DFT results

Crystal & Space group & System & Method & Remark & Result \\
\hline
Ti$_3$VN$_4$ & Pm$\bar{3}$m, cubic & - & r2SCAN & - & heat of formation -1.79 eV per atom \\
Cr$_4$CoAl$_3$ & P4/mmm, tetragonal & (104) surface & r2SCAN & - & E$_{vac}$ − E$_F$ 4.70 eV \\
Sc$_2$B & P$\bar{6}$m2, hexagonal & - & r2SCAN & the magnetic order is undecided & max. atomic moment 0.46 μ_B; magnetization 0.19 T; spin polarization ratio at the Fermi energy (absolute value) 2 %; lowest energy among non-FM spin configurations, referenced to FM 0.0 meV per magnetic atom \\
PtZrIrS$_5$ & Pm, monoclinic & - & r2SCAN+rVV10 & - & volume per atom 19.5 A^3/atom \\
RhSbSe3 & Pnma & - & HSE06 & - & calculated electronic band gap 0.90 eV \\
LaFeN$_2$ & I$\bar{4}$2d, tetragonal & - & r2SCAN & - & magnetic moment 0.00 μB/atom \\
Na$_5$Co$_4$O$_9$ & C2/m, monoclinic & - & r2SCAN+U & - & calculated electronic band gap 0.86 eV \\
YTi3N5 & Cm & - & r2SCAN & - & heat of formation -1.64 eV per atom \\
SbAs$_3$Te$_6$ & P2$_1$/m, monoclinic & (10$\bar{1}$) surface & r2SCAN+rVV10 & - & specific surface energy 0.27 J/m2 \\
Mn$_2$Te$_3$ & P$\bar{3}$1c, trigonal & - & r2SCAN & - & magnetic moment 1.60 μB/atom \\
LaCu$_3$Sb$_2$ & P6/mmm, hexagonal & - & r2SCAN+rVV10 & the magnetic order is undecided & magnetic moment 0.00 μB/atom \\
AuSn$_2$SiAs$_3$ & P4/mmm, tetragonal & - & r2SCAN+rVV10 & - & volume per atom 23.2 A^3/atom \\
K2LiMnH6 & Fm-3m & - & r2SCAN & - & D$_{calc}$ 1.98 g/cm3; decomposition energy ΔE$_d$ (compound minus competing phases) 47 meV per atom; E$_{coh}$ 2.30 eV per atom; density of states at the Fermi energy 0.13 per eV per atom \\
NiW$_2$O$_6$ & Immm, orthorhombic & - & r2SCAN+U & - & magnetic moment 0.00 μB/atom \\
Mn$_3$Co & P4/mmm, tetragonal & (112) surface & r2SCAN & - & specific surface energy 2.07 J/m2 \\
TiTc & Pm-3m & - & r2SCAN & - & elastic shear modulus 72.8 GPa; E 196 GPa \\
LaMgGaTe$_4$ & Pnma, orthorhombic & - & r2SCAN+rVV10 & - & magnetic moment 0.00 μB/atom \\
BaPd$_3$Si$_5$ & P2$_1$3, cubic & - & r2SCAN & - & heat of formation -0.38 eV per atom \\
Bi$_4$As$_2$S$_3$ & P$\bar{3}$m1, trigonal & - & HSE06+D3 & - & heat of formation -0.21 eV per atom \\
Cr$_2$GeO$_5$ & P$\bar{1}$, triclinic & - & r2SCAN+U & - & heat of formation -2.17 eV per atom \\
MnInO3 & P63cm & - & r2SCAN & - & D$_{calc}$ 6.29 g/cm3; decomposition energy ΔE$_d$ (compound minus competing phases) -9 meV per atom; E$_{coh}$ 4.80 eV per atom \\
AlNb4O10 & P42/mnm & - & r2SCAN & - & calculated electronic band gap 0.00 eV \\
ZrSe$_2$S & P2$_1$/m, monoclinic & - & r2SCAN+rVV10 & - & elastic shear modulus 26 GPa; E 63 GPa \\
Pd5Si2F2 & I4/mmm & - & r2SCAN & - & heat of formation -1.04 eV per atom \\
Cs2Mn6GeS5 & Fmm2 & - & HSE06 & - & magnetic moment 0.00 μB/atom \\
W$_2$SiO$_6$ & P$\bar{3}$m1, trigonal & - & r2SCAN & - & volume per atom 13.0 A^3/atom \\
SrCuIn$_5$ & Cmmm, orthorhombic & - & r2SCAN & - & heat of formation -0.30 eV per atom \\
Y2Ni2O5 & P21 & - & r2SCAN+U & - & D$_{calc}$ 5.57 g/cm3; decomposition energy ΔE$_d$ (compound minus competing phases) 229 meV per atom \\
TiW2O7 & P-1 & - & r2SCAN+U+rVV10 & - & magnetic moment 0.00 μB/atom \\
VBN$_2$ & R3m, rhombohedral & (0001) surface & r2SCAN & may be polar & specific surface energy 2.32 J/m2 \\
Sr$_2$CaY$_2$Fe$_2$Nb$_2$As$_2$N$_6$S & I4/mmm, tetragonal & double counting: fixed, bands: r2scan, kelvin: 600 & r2SCAN+DMFT at 600 K with a fixed double counting, paramagnetic & - & DMFT spectral gap in the paramagnetic state 0.0 eV; largest long-lived local moment along one axis in paramagnetic DMFT 0.94 μ_B; largest single-axis instantaneous local moment from dynamical mean-field theory 2.07 μ_B \\
LaCuO$_3$ & Pm$\bar{3}$m, cubic & - & r2SCAN & - & exothermicity of the O$_2$ uptake reaction 0.00 eV per molecule; O$_2$ uptake by weight in the first reaction step 0.0 % \\